HSE run on SrCu4P2 (space group R-3m) finished: density of states N(E) averaged over approximately E_F ± 0.2 eV = 0.096 states/eV per atom